DFT results

single water molecule incorporated molecularly or as two hydroxyl groups in amorphous indium gallium zinc oxide (In:Ga:Zn = 5:1:3) by HSE06 (relaxed in HSE06) (remark: a learned potential made the glass; not checked against measurements, and a related check on crystals missed) => standard deviation over sites beside voids of the energy as two hydroxyls less that as the whole molecule 0.46 eV
one added water molecule (whole or as two hydroxyls) in amorphous In-Zn oxide (In:Zn = 5:1) by HISS (remark: a learned potential made the glass; not checked against measurements, and a related check on crystals missed) => standard deviation over sites beside voids of the energy as two hydroxyls less that as the whole molecule 0.33 eV
single water molecule incorporated molecularly or as two hydroxyl groups in amorphous indium gallium zinc oxide (In:Ga:Zn = 1:3:6) by HSE06 (relaxed in HSE06) (remark: a learned potential made the glass; not checked against measurements, and a related check on crystals missed) => standard deviation over sites beside voids of the energy as two hydroxyls less that as the whole molecule 0.36 eV
one added water molecule (whole or as two hydroxyls) in amorphous In-Ga-Zn oxide (In:Ga:Zn = 4:2:3) by DD-PBE0 (remark: a learned potential made the glass; not checked against measurements, and a related check on crystals missed) => standard deviation over sites beside voids of the energy as two hydroxyls less that as the whole molecule 0.29 eV